When the reaction Si-N + HBr → Si-Br + H-N of one molecule with one Si-N bond in amorphous SiOCN with 11% H (modelled as Si40O40N18C10H14) (at one 1.78 Å bond picked as typical, with the attacked Si bonded to 1 O, 2 N and 1 C, and the leaving N to 3 Si at angles of 109° and 126° to the bond, with the molecule beside it, before it reacts) is calculated with r2SCAN+rVV10 (remark: the glass is a bond-switching model), the distance between the attacked Si and the leaving N is 1.78 Å, the Si···Br separation of the attacked centre and the guest molecule's Br is 6.41 Å, the d(Br_molecule–H_transferred) is 1.52 Å and the N···H distance (leaving atom to transferred atom) is 6.47 Å.